Simulation summary

compound & space group & system & method & remark & E_ads per F atom (vs. ½ F₂, negative = exothermic, ZPE excluded) [eV] \\
\hline
CoSi & P213 & free-standing 1.75 nm thick (100) film, 32 atomic layers, both faces Co/Si-terminated and cut 0.87 Å above the next Co/Si layer, with 5.2 F atoms/nm² adsorbed in an ordered layer on the top face & RPBE on rescaled r2SCAN geometries & not checked against measurements & -3.59 \\